Simulation summary

AlMgB4 (Immm), (100) face, d_slab = 6.1 Å; DFT (r2SCAN); work function 4.7 eV
WC-type MoP, (11-20) face, d_slab = 9.6 Å; DFT (LDA); work function 4.8 eV
B1 InN, (001) face, d_slab = 7.0 Å; PW91; work function 4.2 eV
AlCr2, slab cut parallel to the (110) plane, ca. 8 Å thick; DFT (LDA); work function 4.9 eV
CdAu2Ca, slab cut parallel to the (110) plane, around 7 angstroms thick, outermost calcium swapped out for indium; DFT (PBEsol); work function 4.5 eV
B2 CoHf, (110) face, d_slab = 8.8 Å; DFT (PBEsol) (remark: not the ground state); work function 4.0 eV
HfTiCN (P4/mmm), (110) face, d_slab = 4.5 Å; DFT (r2SCAN); work function 2.6 eV
MoOS (F-43m), (110) face, d_slab = 5.9 Å; hybrid DFT (HSE06); work function 4.9 eV
InBi, (100) film, about 12 Å thick; DFT (PBE); work function 4.0 eV
TiCo, slab cut parallel to the (110) plane, around 8 angstroms thick, outermost titanium swapped out for gallium; DFT (PBE); work function 4.7 eV
AlCuNi (F-43m), (110) face, d_slab = 3.9 Å; DFT (PBE); work function 4.5 eV
C49-TiSi2, (001) face, d_slab = 12.5 Å; rev-vdW-DF2; work function 4.7 eV; vs observed: TiSi2 (Fddd): work function 3.95 eV
FeMnV2 (P4/mmm), (110) face, d_slab = 8.0 Å; DFT (PBEsol); work function 4.8 eV
InAg, slab cut parallel to the (100) plane, t_film ≈ 12 Å, surface ∥ parent {101}_tet; DFT (PBE); work function 4.1 eV
hcp Pd, (0001) face, d_slab = 11.4 Å; DFT (r2SCAN); work function 5.3 eV; vs observed: Pd (Fm-3m): work function 5.12 eV (given as minus the chemical potential of the bulk metal)
fcc In, (110) face, d_slab = 11.8 Å; BLYP; work function 3.2 eV; vs observed: In (I4/mmm): work function 4.2 eV (clean surface in vacuum)
TiSiGe (P2/c), (001) face, d_slab = 12.0 Å; DFT (r2SCAN); work function 4.7 eV
C14 Laves phase Ru2Zr, (10-10) face, d_slab = 8.9 Å; DFT (PBE); work function 3.4 eV
Mo2TaSbN2 (P4mm), (110) face, d_slab = 8.7 Å; DFT (PBE); work function 4.4 eV
B20 RuGe, (001) face, d_slab = 4.8 Å; DFT (PBE) (remark: doubtful: the cells may differ in a second way, such as a distortion that only some of them made, so their differences needn't come from the stated change); work function 4.8 eV
MoSi2-type AlAu2 (I4/mmm), (001) face, d_slab = 4.4 Å; vdW-DF-cx; work function 4.3 eV
GaSBr, point defect As_S in a sheet, x_As = 25%; DFT (PBEsol) (remark: doubtful); work function 5.9 eV
NiPd2Co (Pmm2), (110) face, d_slab = 4.3 Å; DFT (PBEsol); work function 5.1 eV
Zr2Si3Ge (C2), (100) surface, 9.0 Å film; DFT (LDA); work function 4.3 eV